Computed values

Q: What does B3LYP-D4/C-PCM give for IM2 (aqueous Si–Ge cleavage by NH<sub>2</sub>O⁻, SiH<sub>2</sub>(GeH<sub>3</sub>)-GeH<sub>3</sub> cluster model of SiGe) (3 further explicit waters, etchant at 1 mol/L, associative path; at this point: with the bond broken and a new group on the center)?
A: The r(Si–Ge_leaving) is 3.338 Å, the Si–O bond distance (new bond) is 1.709 Å and the ∠(new ligand–central atom–leaving group) is 163 degrees.

Task: estimate the B3LYP-D4/C-PCM result for the first intermediate of Si–Ge bond scission in SiH<sub>2</sub>(OH)-GeH<sub>3</sub> (SiGe cluster model) by HF in water (3 further explicit waters, etchant at 1 mol/L, associative path; at this point: adduct).
Answer: r(Si–Ge_leaving) 2.410 Å, Si–F bond distance (new bond) 1.867 Å and ∠(new ligand–central atom–leaving group) 86 degrees

Q: What does B3LYP-D4/C-PCM give for the third intermediate in the aqueous cleavage of the Si-Ge bond of SiHF2-GeH3 (a cluster model of SiGe) by F⁻ (3 further explicit waters, etchant at 1 mol/L, associative path; at this point: with the bond broken and a new group on the center)?
A: The r(Si–Ge_leaving) is 6.125 Å, the Si–O bond distance (new bond) is 1.726 Å and the ∠(new ligand–central atom–leaving group) is 3 degrees.

Q: What does B3LYP-D4/C-PCM give for the first Si-Ge hydrolysis transition state (SiGe cluster model Si(GeH<sub>3</sub>)(OH)<sub>2</sub>-GeH<sub>3</sub>, aqueous) (3 further explicit waters, in pure water, associative path; at this point: Si-O forms and H transfer)?
A: The r(Si–Ge_leaving) is 2.586 Å, the imaginary-mode frequency ν<sub>i</sub> (magnitude) is 279 cm^-1, the bond-forming Si–O distance is 1.820 Å and the entering group–reaction centre–leaving group angle is 179 degrees.

Q: What does B3LYP-D4/C-PCM give for the second intermediate state on the reaction path for Si–Ge bond rupture by HF in water-solvated Si(OH)<sub>3</sub>-GeH<sub>3</sub> (cluster model for SiGe) (3 further explicit waters, etchant at 1 mol/L, associative path; at this point: with the bond broken and a new group on the center)?
A: The r(Si–Ge_leaving) is 4.297 Å, the Si–F bond distance (new bond) is 1.607 Å and the ∠(new ligand–central atom–leaving group) is 151 degrees.

Q: What does B3LYP-D4/C-PCM give for the third transition state in the aqueous cleavage of the Si-Ge bond of Si(GeH3)(OH)2-GeH3 (a cluster model of SiGe) by H3PO4 (3 further explicit waters, etchant at 1 mol/L, associative path; at this point: H transfer)?
A: The r(Si–Ge_leaving) is 4.243 Å and the imaginary-mode frequency ν<sub>i</sub> (magnitude) is 854 cm^-1.

Q: What does B3LYP-D4/C-PCM give for the intermediate in the aqueous cleavage of the Si-Ge bond of SiF3-GeH3 (a cluster model of SiGe) by water (3 further explicit waters, in pure water, associative path; at this point: adduct)?
A: The r(Si–Ge_leaving) is 2.392 Å, the Si–O bond distance (new bond) is 1.695 Å and the ∠(new ligand–central atom–leaving group) is 122 degrees.

Task: estimate the B3LYP-D4/C-PCM result for the second transition state in the aqueous oxidation of the Si-Ge bond of Si(GeH3)(OH)2-GeH3 (a cluster model of SiGe) by H2O2 with F⁻ (3 further explicit waters, etchant at 1 mol/L, its parts already together, multistep oxidation; at this point: Si-Ge breaks) (remark: the vibrations don't confirm a saddle).
Answer: r(Si–Ge_leaving) 3.298 Å